Simulation summary

- C5H4Cl2Cu3N3 (P21/m): r²SCAN + SOC (remark: The undoped crystal's own electrons and holes change the coefficient by 10 μV/K or more up to 10¹⁸ per cm³ at 600 K and up to 10²⁰ at 900 K, and the second set's often at heavier doping and lower temperature too. Those values, of which some even have their sign reversed, hang on the gap, and on giving electrons and holes the same relaxation time. r2SCAN usually makes a gap too narrow. HSE06 gives these bands a gap of 2.11 eV; The holes are so heavy that they may hop rather than move in bands, which the calculation assumes) undoped Seebeck coefficient at 600 K -606 uV/K, undoped Seebeck coefficient at 900 K -445 uV/K
- Ca2O8V3 (P63, hexagonal): r²SCAN+U and HSE06 (remark: signs depend on the cell's orientation) piezoelectric tensor component e14 -1.31 C m⁻², piezoelectric tensor component e15 0.41 C m⁻², piezoelectric tensor component e31 0.37 C m⁻², piezoelectric tensor component e33 0.28 C m⁻²
- Ge2Rh4Y (Pnma, orthorhombic): DFT (PBEsol) ħω_p,a 1.4 eV, plasma energy ħω_p in the b direction 2.7 eV, plasma frequency ω_p along c 1.6 eV
- BaPb3-type Al3Y: DFT (r2SCAN) single-axis rms displacement u_rms (Y, 298 K) 0.070 angstrom, single-axis rms displacement u_rms (Al, 298 K) 0.086 angstrom
- AuBiOS (C2/m, monoclinic), electron transport: HSE06 + SOC maximum power factor divided by relaxation time at 300 K with a Seebeck coefficient magnitude of at least 100 μV/K 1.8 ×10¹⁰ W/(m K² s)
- BiMg3N (Pm-3m, cubic), electron transport: HSE06 + SOC Seebeck coefficient (1e+18 cm⁻³ doping, 600 K) -485 uV/K, Seebeck coefficient (1e+19 cm⁻³ doping, 600 K) -291 uV/K, Seebeck coefficient (1e+20 cm⁻³ doping, 600 K) -124 uV/K
- N8Si5Sr2 (Pmn21, orthorhombic), temperature: 600 K: DFT (r2SCAN) ω at 50% κ_ph accumulation (100 nm grains) 339 1/cm, ω at 90% κ_ph accumulation (100 nm grains) 700 1/cm
- Au2Se4SiSr (I222, orthorhombic): r²SCAN+rVV10 and r²SCAN largest longitudinal piezoelectric stress constant 0.60 C m⁻², magnitude of the hydrostatic piezoelectric coefficient d_h 0.0 pC/N, longitudinal g_max 204 mV m/N, maximum k_t² 5.0 %, largest thin-film piezoelectric coefficient e_31,f 1.08 C m⁻²